amorphous InGaZnO4, Zn atom (bonded to 5 O at 1.90 to 2.43 Å), defect-free, quenched sample 3
functional: r2SCAN meta-GGA
remark: such values missed their lab check; a learned potential made the glass; the sign means little, as η is near 1
⁶⁷Zn C_Q: 40.3 MHz
EFG asymmetry parameter η: 0.92